DFT results

compound & system & functional & remark & core-level Ti 2p3/2 binding-energy shift (relative to the substrate's own line) [eV] & initial-state part of the Ti 2p3/2 shift (relative to the substrate's own line) [eV] & final-state (screening) part of the Ti 2p3/2 shift (relative to the substrate's own line) [eV] \\
\hline
bare, unpassivated (001) surface of the C54 polymorph of TiSi$_{2}$ & surface Ti atom (bonded to 7 Si, and to Cl and Al of the adsorbate; 0.1 Å above the adsorbate-free surface's top heavy atom) beside reacted AlCl3 (inserted into a surface bond), coverage 0.64 per nm² & r2SCAN ΔSCF on r2SCAN+rVV10 geometries & its lab check passed, but had no case like this; the thin slab distorts; the surface is metastable, as it has a lower form; other products may be lower & 0.63 & 0.95 & -0.32 \\
clean TiN(100) & surface Ti atom (bonded to 5 N, and to C of the adsorbate; 0.1 Å below the adsorbate-free surface's top heavy atom; one of 2 alike) beside intact adsorbed benzaldehyde, coverage 0.86 per nm² & r2SCAN ΔSCF on r2SCAN+rVV10 geometries & its lab check passed, but had no case like this & 0.16 & 0.25 & -0.09 \\